Simulation summary

Ta2TiCo9 (P-3m1), +3% biaxial strain in the (0001) plane, other dimensions held | r2SCAN | density of states within about 0.4 eV of the Fermi level 1.001 states/eV per atom | energy relative to the unstrained cell 38.17 meV/atom | mean in-plane stress, positive in tension 16.37 GPa